Calculated properties

compound  space group  system  method  remark  result  experimental value
InNiCu2Sn8  I4/mmm  -  MACE-MPA-0 (machine-learned potential)  -  volume 24.6 Å³ per atom  -
rock-salt ZnO  Fm-3m  -0.5% uniaxial strain along [111]  r²SCAN+D4  -  energy relative to the unstrained cell 0.186 meV/atom; uniaxial stress, positive in tension -1.234 GPa  -
Ta₃NbAs₂P₂  Cm, #8  -  PET-MAD-S 1.6 (machine-learned potential)  -  volume 16.6 Å³ per atom  -
CuAl₂  Cmmm, #65  -  r2SCAN  -  density 4.570 g/cm³; mean distance to the nearest neighbour 2.684 Å; lattice constant a 3.877 Å; lattice constant b 11.61 Å; lattice constant c 3.793 Å; mean distance from the Cu site to its 12 nearest neighbours 2.715 Å  CuAl2 (θ, I4/mcm): density 4.27 g/cm³
V₃Mo₅  P4/mmm, #123  -  r2SCAN  -  volume 14.6 Å³ per atom  -
Cu3Au-type NbIr₃  -  +3% uniaxial strain along [110]  PET-MAD-S 1.6 (machine-learned potential)  without LO-TO splitting  top optical phonon 171 cm⁻¹  -
La₃Ga₂  I4/mmm, #139  +1.5% biaxial strain in the (001) plane  r2SCAN  -  density of states within about 0.2 eV of the Fermi level 1.136 states/eV per atom; energy relative to the unstrained cell 2.163 meV/atom; mean in-plane stress, positive in tension 0.686 GPa  -
ordered WSi₀.₅Ge₀.₅  P2/m, #10  -  PET-OMAD-S (machine-learned potential)  without LO-TO splitting  top optical phonon 380 cm⁻¹  -
CaSiSeO₆  P312, #149  -  PBEsol  -  static permittivity 9.9  -
CaZnGa4O8  F-43m  -  TASK  doubtful  hole mass (harmonic mean over directions) 3.883 m_e  -
MgZn₂SeTe₂  P3m1, #156  +2.4% uniaxial strain along [0001]  PET-OMAD-S (machine-learned potential)  -  energy relative to the unstrained cell 3.558 meV/atom; uniaxial stress, positive in tension 1.736 GPa  -
La₃YRh₄  Cm, #8  -  PBEsol  -  energy of formation -0.68 eV per atom  -
V₃S₂Se₃Te  Cm, #8  -  r²SCAN+D3(BJ)  -  volume 20.3 Å³ per atom  -
Ti₃Pt₄  I4/mmm, #139  -  HSE06  -  energy of formation -0.97 eV per atom  -
MgCd₂ZnS₄  Pmm2, #25  -  PBEsol  without LO-TO splitting  top optical phonon 346 cm⁻¹  -
NaO  Cmce  -  HSE06  -  calculated band gap 4.42 eV  -
PbSi5C6  Pmm2  -  HSE06  -  calculated band gap 1.52 eV  -
Sc₂RuPd  P4/mmm, #123  -  PBEsol  -  mean Fermi velocity 4.955 10⁵ m/s; shear modulus (Hill average) 62.61 GPa; Young's modulus (Hill average) 163.7 GPa; elastic constant C11 245.5 GPa; elastic constant C12 92.45 GPa; elastic constant C13 92.44 GPa  -
8H-SiC  -  -1.5% uniaxial strain along [1-100]  PBEsol  -  lowest optical phonon at the zone centre (negative if imaginary) 108.1 cm⁻¹; mean electronic relative permittivity 7.142; long-wavelength refractive index (mean over directions) 2.672  unstrained SiC (phase not stated): electronic permittivity 6.52 (300 K); unstrained SiC (wurtzite, P63mc): refractive index 2.648 (at 589.5 nm)
SnBiO₂Cl  I4mm, #107  on the lattice of SnBiO2Br  HSE06  -  calculated band gap 2.62 eV  -
CuPt-type In₀.₅Ga₀.₅P  -  -  PBEsol+D3(BJ)  -  calculated band gap 0.68 eV  band gap 1.85 eV (CuPt-ordered, 298 K, ordered alloy, smallest gap observed)
CrFe₄Pd  F4̄3m, #216  -  r²SCAN+rVV10  -  volume 13.2 Å³ per atom  -
Cs₂SI₄  I4/mmm, #139  -  PBEsol  -  static permittivity 7.8  -
In5AlSb6  Pmm2  -  PBEsol  -  bulk modulus 44 GPa  -